TaH2Cp adsorbed on Si-terminated TaSi2(10-12) was studied in rev-vdW-DF2 (remark: the surface itself rearranges), where its shortest bond from adsorbate Ta to surface Si equals 2.52 Å, its shortest bond from adsorbate Ta to surface Ta equals 2.93 Å, its shortest bond from adsorbate H to surface Ta equals 1.88 Å, its longest Ta-C bond length within the adsorbate equals 2.41 Å, its longest C-C bond length within the adsorbate equals 1.43 Å and its longest Ta-H bond length within the adsorbate equals 2.04 Å.